Computed values

Q: What does HSE06 ΔSCF on r2SCAN+rVV10 geometries give for a C atom (in C5H2F6O2; bonded to O and 2 C, and to C of the surface) of reacted hexafluoroacetylacetone (enol) (turned into C6H5F6O2 (with CH3 from the slab, on Si)) on (101) surface of α-cristobalite SiO$_2$ bearing 2.4 trimethylsiloxy and 2.4 OH groups per square nanometer (adsorbed at an areal density of 0.61/nm²) (remark: not checked against measurements; one of several forms of this termination; other products may be lower)?
A: The C 1s BE shift from the C site in an isolated Hhfac molecule coordinated to O and 2 C (adjacent non-hydrogen atoms at 1.31, 1.36 and 1.52 Å) is -1.95 eV.

Task: estimate the PBEsol ΔSCF on r2SCAN+rVV10 geometries result for a C atom (bonded to 3 H and Al, and to Ru of the surface) of intact adsorbed AlMe3 on Ru(0001), with a quarter layer of O in hcp hollows (2×2) (coverage 0.99 per nm²) (remark: not checked against measurements; partly dissociated, with a bond stretched by over 18%; at best metastable, as a reacted form is lower).
Answer: C 1s binding energy plus the adsorbate-free surface's work function, minus the 1s binding energy of C bonded to 3 H and Al in gaseous AlMe3 -0.63 eV